Calculations on Bi_S (site 1 of 3) in S3Se5W4 (#8) (on 1 of 6 sublattice sites) with PBE+D3(BJ) yield a substitutional energy of 3.06 eV.